Relaxed structures from a DFT study of Be on Al's site at the Al core of the 30° Shockley partial in AlAs (F-43m)

They can include metastable forms and reference structures, such as a clean host or a free molecule. Learned potentials proposed many of the starting structures, and made any amorphous part.

The defect in the dipole's cell (Al287As288Be, net moment 1 μB), relaxed in r2SCAN:
576
Lattice="21.4726 -19.6914 0.9582 20.3661 19.6914 -0.876 0 0 16.0645" pbc="T T T"
As 12.513 9.419 -0.376
Al 14.851 10.23 -0.255
Al 28.776 10.22 -0.306
As 17.218 6.142 -0.205
As 24.19 6.131 -0.173
Al 26.505 6.942 -0.222
Al 19.545 6.952 -0.172
As 19.515 9.41 -0.187
As 26.467 9.4 -0.233
Al 21.837 10.222 -0.182
As 14.876 12.695 -0.232
Al 17.211 13.51 -0.157
Al 24.15 13.496 -0.178
As 21.955 2.857 -0.088
Al 17.289 3.687 -0.137
Al 24.27 3.675 -0.107
As 21.835 12.682 -0.148
As 17.274 15.971 -0.07
As 24.17 15.956 -0.102
Al 15.239 0.416 0.039
Al 22.075 0.402 0.034
Al 19.609 16.806 -0.045
As 12.994 -0.462 0.126
Al 26.914 -2.86 0.228
Al 13.015 -2.927 0.281
As 29.341 -6.951 0.385
As 31.686 -3.595 0.375
Al 10.744 -6.314 0.466
Al 31.669 -6.084 0.476
As 10.779 -3.9 0.47
As 8.403 -7.025 0.594
Al 6.103 -2.904 0.709
Al 34.041 -2.833 0.814
As 6.149 -0.429 0.849
Al 3.91 0.444 0.955
As 41.277 -0.422 1.061
Al 38.979 0.417 1.121
As 34.238 -0.378 1.197
As 4.235 2.887 1.204
Al 6.595 3.687 1.271
As 6.653 6.148 1.373
Al 34.51 3.758 1.483
As 34.582 6.205 1.517
Al 8.999 6.935 1.554
Al 11.346 10.264 1.609
As 11.44 2.819 1.665
As 13.707 6.14 1.709
Al 29.979 6.976 1.702
As 29.942 9.432 1.682
As 9.597 -0.616 1.756
As 32.189 3.117 1.794
Al 13.764 3.68 1.785
As 20.709 6.134 1.844
As 27.668 6.143 1.774
Al 23.029 6.946 1.836
Al 16.04 6.955 1.79
As 16.022 9.416 1.766
As 22.994 9.404 1.822
Al 18.352 10.228 1.819
Al 25.311 10.214 1.784
As 25.3 12.672 1.813
As 18.46 2.862 1.893
As 25.44 2.865 1.904
Al 20.78 3.677 1.906
Al 27.755 3.682 1.873
As 18.365 12.69 1.853
Al 20.69 13.508 1.871
Al 23.06 16.803 1.934
As 23.264 -0.419 2.044
As 30.125 -0.408 2.005
Al 25.569 0.413 2.017
As 20.74 15.969 1.955
As 16.306 -0.415 2.102
Al 11.786 0.403 2.054
Al 18.611 0.409 2.056
Al 32.249 0.738 2.106
As 18.76 -16.813 2.201
Al 21.075 -15.984 2.165
As 21.143 -13.524 2.245
As 21.084 -3.69 2.182
Al 16.438 -2.873 2.211
Al 23.401 -2.872 2.187
Al 16.52 -12.689 2.306
Al 23.466 -12.705 2.254
As 16.53 -10.234 2.332
As 23.492 -10.243 2.282
Al 18.842 -9.42 2.285
Al 25.819 -9.428 2.326
As 18.823 -6.963 2.268
As 25.815 -6.965 2.298
Al 21.14 -6.147 2.251
As 14.14 -3.709 2.308
As 28.108 -3.679 2.277
Al 30.435 -2.834 2.327
Al 14.179 -6.17 2.351
Al 28.144 -6.142 2.369
Al 9.565 -3.019 2.396
As 30.495 -10.277 2.469
Al 11.89 -9.459 2.469
As 11.88 -7.008 2.497
As 32.839 -6.947 2.514
Al 7.243 -6.212 2.612
Al 35.182 -6.16 2.724
As 7.255 -3.759 2.667
Al 7.5 0.414 2.736
As 35.236 -3.695 2.807
Al 37.593 -2.887 2.903
As 2.84 -0.423 2.972
Al 0.549 0.421 3.029
As 37.811 -0.43 3.105
Al 35.53 0.419 3.183
As 7.818 2.824 3.265
As 35.672 2.88 3.437
Al 33.376 6.965 3.54
Al 10.188 3.592 3.606
As 10.181 6.076 3.591
As 12.513 9.417 3.641
Be 31.098 3.859 3.685
As 31.098 6.11 3.663
Al 12.511 6.94 3.695
Al 28.786 10.236 3.699
As 14.945 2.857 3.833
As 29.007 2.939 3.834
As 17.213 6.134 3.813
As 24.195 6.135 3.841
Al 19.541 6.948 3.846
Al 26.511 6.953 3.785
As 19.516 9.408 3.829
As 26.474 9.413 3.781
Al 14.848 10.235 3.762
Al 21.84 10.224 3.835
As 14.867 12.703 3.787
Al 24.166 13.506 3.838
As 21.952 2.859 3.923
Al 17.279 3.676 3.884
Al 24.263 3.677 3.899
As 21.847 12.687 3.867
Al 17.203 13.511 3.862
As 24.218 15.973 3.912
Al 22.097 0.405 4.039
Al 28.975 0.487 3.992
As 17.257 15.972 3.954
Al 19.589 16.804 3.974
As 19.797 -0.419 4.056
As 26.704 -0.407 4.056
Al 15.085 0.409 4.077
As 22.22 -16.81 4.168
Al 17.607 -15.984 4.224
Al 24.551 -15.982 4.178
As 17.608 -3.698 4.214
As 24.584 -3.689 4.216
Al 19.914 -2.875 4.181
As 12.747 -0.429 4.19
As 17.669 -13.522 4.298
As 24.626 -13.522 4.265
Al 19.983 -12.702 4.26
Al 26.959 -12.708 4.33
As 20.002 -10.241 4.29
As 26.994 -10.243 4.347
Al 22.322 -9.423 4.287
As 15.351 -6.983 4.342
As 22.31 -6.963 4.267
Al 17.658 -6.156 4.278
Al 24.634 -6.148 4.292
Al 12.957 -2.885 4.301
Al 26.907 -2.856 4.252
As 13.06 -10.275 4.44
Al 15.362 -9.44 4.351
As 29.342 -6.95 4.401
As 31.7 -3.604 4.394
Al 29.329 -9.426 4.453
Al 10.689 -6.153 4.488
Al 31.673 -6.093 4.493
As 10.645 -3.659 4.5
As 8.396 -6.999 4.607
Al 6.175 -2.902 4.721
Al 34.065 -2.858 4.813
As 6.435 -0.434 4.816
Al 4.094 0.412 4.942
As 41.206 -0.423 5.088
Al 32.229 0.735 5.081
As 34.36 -0.42 5.184
Al 38.912 0.42 5.156
As 4.265 2.87 5.212
Al 6.613 3.676 5.271
As 6.662 6.141 5.377
As 32.194 3.098 5.509
Al 34.521 3.757 5.456
As 34.585 6.204 5.521
Al 9.003 6.935 5.564
Al 29.972 6.984 5.643
Al 11.346 10.265 5.626
As 11.396 2.789 5.706
As 13.695 6.121 5.73
As 29.94 9.437 5.69
Al 13.741 3.655 5.811
Al 27.739 3.687 5.786
As 27.664 6.148 5.786
Al 16.032 6.946 5.806
Al 23.031 6.944 5.848
As 16.019 9.409 5.779
As 22.994 9.402 5.839
Al 18.35 10.224 5.834
Al 25.311 10.21 5.799
As 25.295 12.667 5.835
As 18.466 2.862 5.907
As 25.427 2.866 5.908
Al 20.785 3.676 5.921
As 20.711 6.133 5.86
As 18.366 12.686 5.865
Al 20.691 13.508 5.882
Al 23.065 16.807 5.934
As 30.237 -0.371 5.979
Al 18.625 0.408 6.04
Al 25.53 0.413 6.042
As 20.745 15.97 5.96
As 16.327 -0.422 6.055
As 23.235 -0.423 6.07
As 18.742 -16.812 6.221
Al 21.062 -15.983 6.185
As 21.078 -3.692 6.204
Al 16.439 -2.878 6.209
Al 23.395 -2.875 6.205
As 21.137 -13.523 6.261
Al 16.521 -12.688 6.319
Al 23.459 -12.699 6.271
As 23.491 -10.238 6.298
Al 18.841 -9.421 6.303
Al 25.819 -9.423 6.344
As 18.821 -6.963 6.29
As 25.82 -6.96 6.314
Al 14.183 -6.175 6.349
Al 21.137 -6.149 6.27
As 14.141 -3.716 6.285
As 28.122 -3.667 6.291
Al 30.45 -2.808 6.332
Al 11.658 0.389 6.273
As 16.529 -10.233 6.352
Al 11.89 -9.464 6.442
As 11.882 -7.014 6.441
Al 28.149 -6.133 6.386
As 30.496 -10.278 6.483
As 32.837 -6.947 6.534
Al 7.238 -6.224 6.64
Al 9.537 -3.015 6.633
Al 35.177 -6.15 6.747
As 7.232 -3.775 6.722
As 35.22 -3.682 6.843
Al 37.574 -2.874 6.927
As 2.866 -0.416 6.916
Al 0.567 0.421 6.996
Al 7.368 0.438 6.959
As 37.732 -0.412 7.148
As 9.54 -0.607 7.256
Al 35.429 0.454 7.271
As 7.779 2.859 7.303
As 35.635 2.903 7.452
Al 33.419 6.999 7.547
Al 10.165 3.61 7.636
Al 31.129 3.748 7.621
As 10.173 6.089 7.61
As 31.108 6.203 7.659
Al 12.508 6.943 7.711
As 12.513 9.419 7.657
Al 28.776 10.22 7.711
As 14.968 2.859 7.846
As 28.853 2.894 7.829
As 17.218 6.142 7.828
Al 26.505 6.942 7.798
As 19.515 9.41 7.846
As 26.467 9.4 7.798
Al 14.85 10.234 7.776
As 14.874 12.7 7.797
Al 29.013 0.455 7.947
As 21.953 2.857 7.942
Al 17.289 3.687 7.896
Al 24.268 3.675 7.913
As 24.19 6.131 7.859
Al 19.545 6.951 7.861
Al 21.837 10.221 7.851
As 21.835 12.682 7.885
Al 17.209 13.513 7.874
Al 24.15 13.496 7.854
As 24.17 15.956 7.93
As 26.722 -0.412 8.042
As 17.27 15.974 7.959
Al 19.605 16.808 7.984
As 19.762 -0.416 8.081
Al 15.24 0.416 8.072
Al 22.072 0.402 8.065
As 22.226 -16.811 8.175
Al 17.587 -15.985 8.242
Al 24.558 -15.985 8.182
As 17.591 -3.69 8.232
As 24.583 -3.691 8.23
Al 19.902 -2.871 8.198
As 12.995 -0.462 8.159
As 17.664 -13.524 8.314
As 24.628 -13.525 8.272
Al 19.979 -12.704 8.278
Al 26.964 -12.719 8.339
As 20.002 -10.244 8.306
Al 22.321 -9.426 8.304
As 22.31 -6.966 8.283
Al 17.65 -6.149 8.296
Al 24.633 -6.149 8.308
Al 13.016 -2.927 8.312
Al 26.905 -2.86 8.263
As 26.995 -10.251 8.361
Al 15.36 -9.427 8.367
As 15.338 -6.968 8.361
As 29.34 -6.953 8.418
As 31.69 -3.601 8.41
As 13.047 -10.234 8.455
Al 29.328 -9.43 8.468
Al 10.744 -6.314 8.495
Al 31.668 -6.087 8.509
As 10.779 -3.9 8.502
As 8.403 -7.025 8.623
Al 6.103 -2.904 8.742
Al 34.044 -2.817 8.853
As 6.149 -0.43 8.882
Al 3.909 0.443 8.987
As 41.261 -0.419 9.085
Al 38.957 0.415 9.143
As 34.199 -0.372 9.236
As 4.234 2.887 9.237
Al 6.595 3.686 9.304
As 6.653 6.147 9.405
Al 34.533 3.752 9.502
As 34.581 6.2 9.54
Al 8.999 6.935 9.587
Al 11.345 10.265 9.643
As 11.441 2.819 9.697
As 32.227 3.021 9.65
As 13.707 6.14 9.742
Al 29.961 6.997 9.684
As 29.94 9.445 9.707
As 9.597 -0.617 9.789
Al 13.765 3.68 9.817
As 27.665 6.143 9.805
Al 16.04 6.956 9.822
As 16.021 9.418 9.796
Al 25.312 10.214 9.815
As 25.3 12.672 9.846
As 18.463 2.862 9.926
As 25.425 2.859 9.932
Al 20.784 3.676 9.939
Al 27.73 3.683 9.863
As 20.71 6.133 9.877
Al 23.03 6.945 9.867
As 22.995 9.403 9.855
Al 18.351 10.23 9.851
As 18.363 12.692 9.884
Al 20.688 13.51 9.902
As 30.079 -0.43 9.968
Al 25.563 0.405 10.048
As 20.737 15.971 9.985
Al 23.058 16.803 9.965
As 16.309 -0.415 10.135
As 23.258 -0.421 10.077
Al 11.787 0.403 10.086
Al 18.614 0.409 10.09
As 18.745 -16.815 10.227
Al 21.064 -15.986 10.194
As 21.08 -3.692 10.214
Al 16.439 -2.872 10.243
Al 23.397 -2.875 10.219
As 21.139 -13.527 10.276
Al 16.522 -12.69 10.336
Al 23.462 -12.708 10.286
As 23.489 -10.247 10.314
Al 18.842 -9.422 10.317
As 18.822 -6.964 10.3
As 25.81 -6.972 10.33
Al 21.138 -6.149 10.283
As 14.141 -3.707 10.34
As 28.096 -3.691 10.308
Al 30.417 -2.832 10.345
Al 32.209 0.677 10.331
As 16.529 -10.235 10.362
Al 25.816 -9.432 10.358
Al 14.18 -6.168 10.382
Al 28.137 -6.149 10.401
Al 9.565 -3.019 10.428
As 30.495 -10.278 10.502
Al 11.894 -9.457 10.494
As 11.88 -7.006 10.528
As 32.838 -6.946 10.548
Al 7.244 -6.215 10.643
As 7.255 -3.761 10.699
Al 35.182 -6.157 10.756
As 35.238 -3.696 10.84
Al 7.5 0.413 10.768
Al 37.592 -2.883 10.935
As 2.834 -0.422 11.001
As 37.812 -0.428 11.135
Al 0.541 0.421 11.055
Al 35.512 0.382 11.226
As 7.818 2.824 11.297
As 35.658 2.86 11.469
Al 10.188 3.592 11.638
As 10.181 6.076 11.624
Al 33.431 6.994 11.571
Al 31.148 3.819 11.713
As 31.104 6.251 11.696
Al 12.511 6.941 11.727
As 12.512 9.418 11.674
Al 28.784 10.235 11.733
As 17.213 6.135 11.845
Al 26.51 6.953 11.819
As 26.474 9.411 11.814
Al 14.848 10.235 11.794
As 14.867 12.701 11.819
As 14.946 2.857 11.865
As 28.891 2.86 11.865
Al 17.28 3.676 11.916
Al 24.266 3.676 11.935
As 24.196 6.134 11.875
Al 19.541 6.949 11.878
As 19.516 9.409 11.86
Al 21.84 10.225 11.867
As 21.846 12.688 11.899
Al 17.202 13.512 11.895
Al 24.165 13.507 11.87
As 24.217 15.973 11.943
Al 28.997 0.386 12.017
As 21.955 2.858 11.958
As 17.256 15.973 11.986
Al 19.588 16.805 12.006
As 19.802 -0.418 12.092
As 26.695 -0.422 12.09
Al 15.086 0.409 12.11
Al 22.103 0.404 12.078
As 22.214 -16.81 12.197
Al 24.546 -15.983 12.209
As 17.609 -3.696 12.247
As 24.575 -3.697 12.249
Al 19.916 -2.873 12.215
As 12.748 -0.429 12.223
Al 17.594 -15.992 12.256
As 17.665 -13.528 12.329
As 24.624 -13.523 12.297
Al 19.979 -12.706 12.292
As 19.999 -10.244 12.322
Al 22.319 -9.427 12.319
As 22.306 -6.967 12.3
Al 17.662 -6.153 12.311
Al 24.63 -6.154 12.325
Al 12.958 -2.885 12.333
Al 26.897 -2.868 12.284
Al 26.958 -12.708 12.362
As 26.994 -10.243 12.379
Al 15.373 -9.43 12.383
As 15.354 -6.975 12.374
As 29.344 -6.948 12.432
As 31.705 -3.589 12.418
As 13.069 -10.255 12.473
Al 29.329 -9.425 12.485
Al 10.69 -6.153 12.52
Al 31.673 -6.078 12.522
As 10.646 -3.66 12.533
As 8.396 -7 12.64
Al 6.175 -2.903 12.753
As 6.432 -0.435 12.847
Al 34.083 -2.85 12.853
Al 32.285 0.677 12.93
Al 4.09 0.412 12.972
As 41.211 -0.422 13.12
Al 38.917 0.418 13.185
As 4.263 2.87 13.242
As 34.423 -0.442 13.272
Al 6.612 3.676 13.302
As 6.662 6.141 13.409
Al 34.564 3.758 13.506
As 34.592 6.204 13.562
Al 9.003 6.936 13.596
As 11.396 2.789 13.738
As 32.28 3 13.708
Al 29.959 7.002 13.731
As 29.939 9.449 13.732
Al 11.345 10.268 13.657
Al 13.741 3.655 13.843
As 13.695 6.121 13.762
As 27.663 6.144 13.822
Al 16.032 6.945 13.838
As 16.019 9.408 13.811
Al 25.31 10.21 13.833
As 18.468 2.862 13.94
As 25.424 2.859 13.95
Al 27.729 3.684 13.866
As 20.712 6.133 13.892
Al 23.031 6.944 13.882
As 22.994 9.402 13.871
Al 18.35 10.224 13.866
As 18.366 12.686 13.897
As 25.294 12.667 13.867
Al 20.691 13.508 13.914
As 30.288 -0.359 14.019
Al 20.787 3.677 13.956
As 20.744 15.97 13.992
Al 23.064 16.808 13.966
As 16.328 -0.421 14.088
As 23.248 -0.422 14.11
Al 18.626 0.409 14.073
Al 25.55 0.405 14.087
Al 21.057 -15.983 14.216
As 21.08 -3.691 14.238
Al 16.44 -2.877 14.242
Al 23.396 -2.875 14.239
As 18.737 -16.812 14.253
As 21.136 -13.523 14.293
Al 23.459 -12.699 14.303
As 23.491 -10.239 14.33
Al 18.844 -9.42 14.337
As 18.822 -6.962 14.323
As 25.82 -6.96 14.346
Al 21.138 -6.148 14.303
As 14.142 -3.715 14.318
As 28.124 -3.668 14.32
Al 11.657 0.389 14.305
Al 16.53 -12.686 14.354
As 16.532 -10.231 14.385
Al 25.819 -9.423 14.376
Al 14.185 -6.174 14.382
Al 28.15 -6.133 14.415
Al 30.449 -2.792 14.353
As 30.496 -10.277 14.515
Al 11.894 -9.46 14.482
As 11.883 -7.012 14.475
As 32.836 -6.943 14.564
Al 7.238 -6.226 14.674
Al 9.537 -3.015 14.666
Al 35.179 -6.158 14.783
As 7.232 -3.776 14.754
As 35.227 -3.694 14.88
As 2.868 -0.416 14.949
Al 37.579 -2.876 14.963
Al 0.569 0.421 15.028
Al 7.366 0.438 14.99
As 37.773 -0.418 15.196
As 9.539 -0.608 15.287
Al 35.483 0.455 15.298
As 7.779 2.859 15.334
As 35.652 2.904 15.51
As 10.173 6.089 15.642
Al 33.423 7.001 15.592
Al 10.165 3.609 15.668
As 31.116 6.199 15.716
Al 12.508 6.943 15.743
Al 31.151 3.743 15.76
As 14.967 2.859 15.877
As 28.869 2.893 15.887
Al 29.061 0.454 15.985
As 19.764 -0.415 16.114
As 26.759 -0.409 16.092
As 22.227 -16.81 16.205
Al 24.558 -15.984 16.213
Al 19.903 -2.87 16.231
Al 17.599 -15.982 16.285
As 24.629 -13.524 16.304
Al 19.983 -12.702 16.312
As 20.005 -10.241 16.34
Al 22.324 -9.423 16.337
As 22.313 -6.964 16.316
Al 17.651 -6.148 16.329
Al 24.637 -6.147 16.34
As 17.592 -3.689 16.265
As 24.59 -3.688 16.263
As 17.669 -13.521 16.35
Al 26.964 -12.718 16.371
As 26.996 -10.249 16.393
Al 15.361 -9.426 16.402
As 15.338 -6.967 16.394
As 13.048 -10.233 16.491
Al 29.329 -9.428 16.5
